Computed values

| formula | symmetry | method | volume [Å³/atom] |
|---|---|---|---|
| ScHfCoZn | P4mm | r2SCAN | 17 |